DFT results

Mo/Cu(110) (single adatom) was studied in r2SCAN+rVV10 (remark: the adatom is metastable, as it's lower once it enters or rearranges the surface; functionals disagree on its spin), where its place-exchange energy with a surface atom equals -0.372 eV.